gas-phase reaction TaF4I → TaF4 + I; ωB97M(2)//PBE0-D3(BJ); bond dissociation enthalpy at 298 K 266.4 kJ/mol
gas-phase reaction BMe2(hmds) → BMe2 + hmds, hmds: bis(trimethylsilyl)amido; ωB97M(2)//PBE0-D3(BJ) (remark: not checked against measurements); bond dissociation enthalpy at 298 K 542.7 kJ/mol
the gas-phase reaction NbF4(NEtMe) → NbF4 + NEtMe; CCSD(T)//PBE0-D3(BJ) (remark: not checked against measurements); bond dissociation enthalpy at 298 K 311.1 kJ/mol
gas-phase reaction AlCl2(OCH2CF3) → AlCl2 + OCH2CF3; r²SCAN-D4//PBE0-D3(BJ) (remark: not checked against measurements); bond dissociation enthalpy at 298 K 463.2 kJ/mol